DFT results

We ran transition-state theory on rev-vdW-DF2//r2SCAN+rVV10 (no better than guessing on published processes) on the initial uptake of tetrakis(dimethylamido)hafnium after the inhibitor (dimethylamino)trimethylsilane (100 Pa; a layer with a one-molecule gap in each cell wherever it stays) on bare W(110) versus 4H-SiC(0001), with one OH on each top Si atom (P$_{prec}$ = 10 Pa) (remark: this method missed its lab check on sticking probabilities; first steps on ideal surfaces, not a film's selectivity; this approach missed its lab check on selectivity; uptake on W(110) may be too high; uptake on hydroxylated SiC may be too high) and found that its decimal log of the ratio of uptake rates on W(110) and on OH-terminated SiC at 150 °C is 1.1, its decimal log of the ratio of uptake rates on W(110) and on OH-terminated SiC at 250 °C is 3.1 and its decimal log of the ratio of uptake rates on W(110) and on OH-terminated SiC at 350 °C is 4.4.